When the Si-O pair (Si on Ru's site and interstitial O) in Ru [#194] (separated by 3.19 Å, 2 host atoms adjacent to both, 4 Ru around O, 96-site supercell) is calculated with PBEsol on rescaled r2SCAN geometries (remark: not checked against measurements; may not be converged with the k-mesh), the binding energy Eb (positive values indicate an attractive interaction) is -0.025 eV.

We ran PBEsol on rescaled r2SCAN geometries on the As-F pair (As on Si's site and F off-centre on a vacant Si site) in NiSi [#62] (MnP-type, supercell with 96 lattice sites) (remark: not checked against measurements; may include binding to the vacancy beside F; the interaction reaches far, so further shells and periodic images may matter) and found that its Eb of the most stable configuration found (Eb > 0 for attraction) is 0.299 eV.

We ran PBEsol on rescaled r2SCAN geometries on the Cl-O pair (Cl on Ni's site and O off-centre on a vacant Ni site) in NiAl [#221] (CsCl-type, supercell with 108 lattice sites) (remark: not checked against measurements; may include binding to the vacancy beside O; the two sharing one site, which wasn't tried, may be lower; the interaction reaches far, so further shells and periodic images may matter) and found that its Eb of the most stable configuration found (Eb > 0 for attraction) is 0.482 eV.

When the Ru-O pair (Ru on Cu's site and interstitial O) in CuAl2 [#140] (θ structure, 96-site cell, d = 5.71 Å, no host atom neighbouring both, O with 4 Al neighbours) is calculated with RPBE on rescaled r2SCAN geometries (remark: not checked against measurements; may not be converged with the k-mesh), the binding energy Eb (positive values indicate an attractive interaction) is 0.015 eV.

We ran PBEsol on rescaled r2SCAN geometries on the Mg-N pair (Mg on Mo's site and interstitial N) in Mo [#229] (separated by 2.25 Å, 4 host atoms adjacent to both, 5 Mo around N, 108-site supercell) (remark: not checked against measurements; the interaction reaches far, so further shells and periodic images may matter) and found that its binding energy Eb (positive values indicate an attractive interaction) is 0.413 eV.

We ran PBEsol on rescaled r2SCAN geometries on the Mn-B pair (Mn on Cu's site and interstitial B) in Cu [#225] (108-site supercell, pair separation 4.07 Å, 1 common host neighbor, B coordinated by 6 Cu) (remark: not checked against measurements; the lone B has another site of nearly the same energy) and found that its binding energy Eb (positive values indicate an attractive interaction) is 0.001 eV.

When the N-N pair (interstitial N) in Co [#225] (108-site supercell, N–N distance 4.31 Å, no shared host neighbors, each N coordinated by 6 Co) is calculated with RPBE on rescaled r2SCAN geometries (remark: not checked against measurements), the binding energy Eb (positive values indicate an attractive interaction) is -0.044 eV.

When one Si atom on freestanding h-BN monolayer with a V_B defect having its 3 rim sites occupied by substitutional O is calculated with r2SCAN+rVV10 (remark: barely checked against measurements), the E_ads at the preferred site (vs. isolated atom, > 0 if bound) is 0.76 eV and the energy of the deepest site relative to adsorption on the pristine sheet is -0.02 eV.

When the Ta-O pair (Ta on Nb's site and interstitial O) in Nb [#229] (108-atom host supercell) is calculated with PBEsol on rescaled r2SCAN geometries (remark: not checked against measurements), the Eb of the most stable configuration found (Eb > 0 for attraction) is 0.051 eV.

We ran PBEsol on rescaled r2SCAN geometries on the Ti-N pair (Ti on Rh's site and interstitial N) in Rh [#225] (separated by 3.38 Å, 3 host atoms adjacent to both, 6 Rh around N, 108-site supercell) (remark: not checked against measurements; the interaction reaches far, so further shells and periodic images may matter) and found that its binding energy Eb (positive values indicate an attractive interaction) is 0.109 eV.

We ran RPBE on rescaled r2SCAN geometries on the Ti-O pair (Ti on Al's site and interstitial O) in RuAl [#221] (CsCl-type, 108 sites, 4.52 Å separation, no host atom shared as a neighbour, O surrounded by 2 Al and 1 Ru) (remark: not checked against measurements) and found that its binding energy Eb (positive values indicate an attractive interaction) is 0.011 eV.

When single Nb atom on freestanding 1H-WSe2 monolayer with two adjacent Se vacancies in the top Se layer is calculated with rev-vdW-DF2 on r2SCAN+rVV10 geometries (remark: the same calculation in r2SCAN+rVV10 missed its lab check), the E_bind at the most favourable binding site, free-atom reference, positive when bound is 6.37 eV and the energy of the lowest-energy site referenced to the adatom on the pristine sheet is -4.39 eV.

We ran PBEsol on rescaled r2SCAN geometries on the Cu-O pair (Cu on Al's site and interstitial O) in Al [#225] (108-atom host supercell) (remark: not checked against measurements; may not be converged with the k-mesh) and found that its Eb of the most stable configuration found (Eb > 0 for attraction) is 0.020 eV.